{"formula": "vacancy-ordered double perovskite Cs2TeI6", "xc": "HSE06 with spin-orbit coupling", "HSE06 direct–fundamental gap difference including SOC [eV]": 0.19, "SOC-induced band gap narrowing (HSE06) [eV]": 0.18}
{"formula": "NaZr5N7", "sg": "Cmcm", "xc": "r2SCAN", "cell volume per atom [Å³/atom]": 13}
{"formula": "Ag2BeGeS4", "sg": "Pmn21", "xc": "HSE06", "calculated Eg^dir [eV]": 2.12, "calculated band gap in the presence of spin-orbit coupling [eV]": 2.12, "ρ [g/cc]": 4.43, "energy relative to competing phases [meV per atom]": 26}
{"formula": "GaAlN2", "sg": "Pna21", "xc": "r2SCAN", "formation energy per atom [eV per atom]": -1.1}
{"formula": "Hf15Ti47CuSi", "sg": "Pm", "xc": "r2SCAN", "magnetization M [Bohr magnetons per atom]": 0.0}
{"formula": "cubic perovskite SrZrO3", "xc": "r2SCAN+rVV10", "formation energy per atom [eV per atom]": -3.6, "experiment": "SrZrO3 (Pnma): formation enthalpy -1767.3 kJ/mol, or -3.6634 eV/atom (298 K)"}
{"formula": "AlB2-type NbB2", "sg": "P6/mmm", "xc": "r2SCAN", "compression modulus [GPa]": 296}
{"formula": "Ta2MoTe2", "sg": "I4/mmm", "xc": "r2SCAN+rVV10", "compression modulus [GPa]": 68}
{"formula": "TaPd4PtAu4", "sg": "Cmmm", "xc": "r2SCAN", "formation energy per atom [eV per atom]": -0.3}
{"formula": "Ti11Si5", "sg": "Amm2", "xc": "r2SCAN", "maximum magnetic moment on an individual atom [μ_B]": 0.45, "Js [T]": 0.00, "absolute value of the spin polarization at EF [%]": 0.00, "ferromagnetic stabilization energy relative to the lowest competing magnetic order [meV per magnetic atom]": -8}
{"formula": "Ba4Ga6As12Te", "sg": "I-43m", "xc": "HSE06", "calculated Eg^dir [eV]": 0.59}
{"formula": "delafossite CuInO2", "sg": "R-3m", "xc": "HSE06", "formation energy per atom [eV per atom]": -1.2}